{"compound": "elementary step CH₂C(C)CC* + * → CH₂CCC* + C* on Ru(0001)", "method": "r2SCAN+rVV10//rev-vdW-DF2", "remark": "not checked against measurements", "reaction energy (each species adsorbed separately) [eV]": -0.24}